First-principles data

Nb₂PdS₅ (C2/m, No. 12); r²SCAN; ρλ product along the least favorable axis 340 ×10⁻¹⁶ Ω m²
FeRh3Ga2 (P-3m1); r²SCAN; ρλ product along the least favorable axis 19.3 ×10⁻¹⁶ Ω m²; charge-current spin polarization P_j 64 %
Sr₂PdPt₃Sb₄ (P-4m2, No. 115); r²SCAN; ρλ product along the least favorable axis 37.3 ×10⁻¹⁶ Ω m²
BaAgAuSb₂ (I-4m2, No. 119); r²SCAN+rVV10; ρλ product along the least favorable axis 43.1 ×10⁻¹⁶ Ω m²